| crystal | case | theory | remark | calculated band gap of the pristine host [eV] |
|---|---|---|---|---|
| P63mc 4H-SiC with 6.25% Ti occupancy of the Si sublattice (3.0×10²¹ cm⁻³) | periodically repeated neutral dopants, k site coordinated by 4 C, r2SCAN lattice constants of the pristine host, site symmetry 3m, no SOC | HSE06 on r2SCAN geometries | not checked against measurements | 3.137 |